1. C2 S1 Se2 Ta4 Te1 (space group Cm): DFT-LDA (remark: doubtful: it includes the strain energy of another functional's geometry) energy of mixing ΔE_mix (reference states: Ta2CSeTe and Ta2CSeS, both in space group P3m1) -0.469 meV atom⁻¹